DFT results

Formula; Symmetry; Case; Method; Carbon-13 contact hyperfine coupling [MHz]; Dipolar ¹³C hyperfine coupling constant T (A∥ = a_iso + 2T) [MHz]; net spin within the atom's Voronoi cell [electrons]; Local s-channel spin population (PAW-sphere projection) [electrons]; p-projected spin magnetization within the atom's PAW sphere [electrons]
4H-SiC; P63mc; P–C complex (P_Si–C_i), 4H polytype, charge 0, spin 1/2, on the hexagonal site of Si, about Cs symmetry, nucleus: C with 1 C at 1.40 Å and 3 Si at 1.83 to 1.88 Å, 1.4 Å from the atom with the most spin; DFT-HSE06; -4.73; 12.2; 0.122; 0.001; 0.055